Computed values

| crystal | symmetry | system | method | remark | result |
|---|---|---|---|---|---|
| clean Si(001)-(2×1) surface | - | band of the symmetric Si-C stretch of C bonded to four Si (mixed with the motion of the slab's own bonds; skeletal bend at C bonded to four Si; one mode per cell) at the reacting site after the step SiH2Cl2(g) → SiHCl2* + H* (at the two atoms of one dimer (bare Si and bare C)), 2.4 nm² cell | PBEsol | not checked against measurements; the product may have lower forms; rough, from few k-points | infrared intensity (per cell, summed over both in-plane directions) 460 km/mol |
| amorphous oxide of Ga and Zn in the atomic ratio 5:1 | - | Ga atom (bonded to 4 O; 3.02 Å from the defect) at interstitial H (charge +1; as a hydroxyl; nearest metals Ga at 2.3 Å, Zn at 2.4 Å, Zn at 2.8 Å, Ga at 3.0 Å and Ga at 3.3 Å) | r2SCAN | such values missed their lab check; a learned potential made the glass | quadrupole coupling C_Q of ⁷¹Ga 24.8 MHz; field-gradient asymmetry η 0.29 |
| hydroxylated β-Ga2O3(010), with 5.8 terminal OH and 5.8 bridging OH per nm² | - | reaction O-H* + GaMe2(OiPr) → O-GaMe(OiPr)* + CH4 (first ligand exchange), 1.37 nm² cell | ωB97M-V//r2SCAN+rVV10 | not checked against measurements; other bonds change too | reaction energy (from the separated reactants to the adsorbed products, before desorption) -2.62 eV |
| InP | F-43m, No. 216 | Si on P's site at the P core of the 90° Shockley partial, Burgers vector 1/6⟨112⟩, line along ⟨110⟩, glide plane (111), core structure: glide set, with the double-period reconstruction, one defect per 16.7 Å of line | r2SCAN | - | distance from Si to its nearest atom (at the core, charge -1) 2.30 Å; Löwdin charge of Si (at the core, charge -1) -0.07 e; distance of its best site from the core's centre (charge -1) 0.8 Å; excess Voronoi volume of its best site in the clean core (charge -1) -4.6 % |